1. Nb3MoAl2C2 [P3m1, #156], (11-20) surface, 4.6 Å slab: HSE06 theoretical E_gap 0.00 eV
2. MnNi3Ga [C2/c], (110) surface, 7.8 Å film: HSE06 theoretical E_gap 0.00 eV